Cu₂S₄SiZn (Pc); WC; calculated energy band gap: 1.56 eV [observed: Cu2S4SiZn (wurtz-stannite, Pmn21): band gap = 2.97 eV (300 K, indirect)]